formula & case & theory & remark & result \\
\hline
amorphous Ga-Zn mixed oxide with a molar Ga-to-Zn ratio of 2:1 & Ga atom (bonded to 4 O; 3.14 Å from the defect) at an O vacancy (charge 0; the missing O was bonded to 3 Ga; nearest metals Ga at 1.5 Å, Ga at 1.9 Å, Ga at 2.2 Å, Ga at 3.1 Å and Zn at 3.4 Å) & HSE06 on r2SCAN geometries & such values missed their lab check; a learned potential made the glass; includes a lasting rearrangement of the glass & ⁷¹Ga quadrupole coupling constant (C_Q) -9.3 MHz \\
amorphous In-Ga mixed oxide with a molar In-to-Ga ratio of 1:2 & Ga atom (bonded to 4 O; 3.75 Å from the defect) at interstitial H (charge +1; as a hydroxyl; nearest metals Ga at 2.4 Å, Ga at 2.5 Å, In at 2.6 Å, Ga at 2.9 Å and In at 3.3 Å) & r²SCAN & such values missed their lab check; a learned potential made the glass; includes a lasting rearrangement of the glass & ⁷¹Ga quadrupole coupling constant (C_Q) -28.7 MHz; quadrupolar asymmetry 0.77 \\